Calculated properties

| Compound | Case | Theory | Remark | Result |
|---|---|---|---|---|
| unsupported 4-cation-layer (001) slab cleaved from ferroelectric o-HfO$_2$ (Pca21) | c-axis polarization, 26 Å² cell, 2 H$_2$O added to each surface, 1 H⁺ relocated from the positively poled to the negatively poled surface | PBEsol on r2SCAN+rVV10 geometries | not checked against measurements; rough, as the bare film leaves this phase | E$_{ads}$(H$_2$O) per cell vs. the bare slab (negative = favourable) -6.286 eV |
| unsupported 4-cation-layer (001) slab cleaved from ferroelectric o-ZrO$_2$ (Pca21) | bulk P ∥ c, 2 H$_2$O/face taken up in a 27 Å² cell, P+ and P− faces as cut | one-shot HSE06 on r2SCAN+rVV10 orbitals and geometries | the same calculation in r2SCAN+rVV10 missed its lab check; the film left that phase as it relaxed, and what it became depends on the search; rough, as the bare film leaves this phase | reaction energy per H$_2$O taken up by the bare film (negative if exothermic) -1.199 eV |